Simulation summary

Crystal, Symmetry, Case, Method, Remark, Substitution energy E_sub [eV]
4H-SiC, "P63mc, No. 186", "Na_Si (site 2 of 2), substitution level 1/16", LDA, doubtful: it includes the strain energy of another functional's geometry, 6.73